r2SCAN predicts that the strontium magnesium silicide SrMgSi (Pnma) has a mass per unit volume of 3.07 g/cm3, an energy relative to the most stable decomposition products of 13 meV atom⁻¹ and an E_coh of 3.19 eV per atom.

r2SCAN predicts that Be2(BO3)F (R-3c) has a mass per unit volume of 2.24 g/cm3, an energy relative to the most stable decomposition products of -73 meV atom⁻¹ and an E_coh of 6.32 eV per atom.

r2SCAN gives RuNb4N3H2 (P-6m2) a mass per unit volume of 8.57 g/cm3, an E_coh of 5.99 eV per atom and a total DOS at the Fermi energy of 0.10 per eV per atom.

r2SCAN predicts that TaV2B4S (P-6m2) has a mass per unit volume of 7.76 g/cm3, an energy relative to the most stable decomposition products of 110 meV atom⁻¹, an E_coh of 6.44 eV per atom and a total DOS at the Fermi energy of 0.48 per eV per atom.